Simulation summary

The point defect P_S (next to 3 Cd and 1 Mg) in Cd₂MgS₂Se (space group No. 8) (under -2.4% of biaxial strain in the (11-20) plane (on the ordered crystal's own axes), 1 in 8) was studied in DFT-PBEsol (remark: doubtful: the moment doesn't fit the electron count, so bands are partly filled on this k-mesh), where its total spin moment per cell equals 0.717 Bohr magnetons and its highest spin magnetic moment among all atomic sites equals 0.151 Bohr magnetons.
Within DFT-PBE, the (001) surface of AlTaO4 (space group C2/m) (18.6 Å film) is found to have a calculated band gap of 3.76 eV.
Within DFT (r2SCAN), IrScAs (space group No. 157) is found to have a N(E) within ~0.4 eV of EF of 0.451 states/eV per atom.
Co2InSb (space group C2/m) was studied in DFT-PBEsol (remark: doubtful), where its ΔEf equals -0.04 eV atom⁻¹.
Within PET-OMat-S (machine-learned potential), LiS (lithium disulfide) (space group No. 194) is found to have an atomic volume of 16.4 Å³/atom.
PtTiSTe₃ (space group No. 6) was studied in PET-MAD-S 1.6 (machine-learned potential) (remark: doubtful: it includes the strain energy of another functional's geometry), where its ΔEf equals -0.71 eV atom⁻¹.
the AgLi₃Cl₃Br(100) surface (space group No. 107) (10.3 Å film) was studied in DFT-PBEsol, where its E_vac − E_CBM equals 3.11 eV.
ordered WSe₁.₅Te₀.₅ (space group No. 164) was studied in rVV10, where its unit-cell parameter a equals 3.411 Å and its c-axis length equals 26.95 Å.
SnGeSi₄O₁₂ (space group No. 5) was studied in DFT-PBE, where its electron effective mass equals 0.63 m_e.
In2GaAlN4 (space group P3m1) was studied in DFT-PBE, where its atomic volume equals 13.6 Å³/atom.
Within hybrid DFT (HSE06), a (10-11) slab of TiO₂ (titanium dioxide) (space group No. 180) (7.8 Å film) is found to have a valence band maximum below the vacuum level of 8.97 eV. In experiments on TiO2 (anatase, I41/amd), the ionisation energy is 7.3 eV (valence band maximum relative to vacuum).
the CuPt-ordered In₀.₅Ga₀.₅Sb(11-20) surface (space group No. 160) (6.8 Å film) was studied in DFT-PBE, where its valence band maximum below the vacuum level equals 4.61 eV.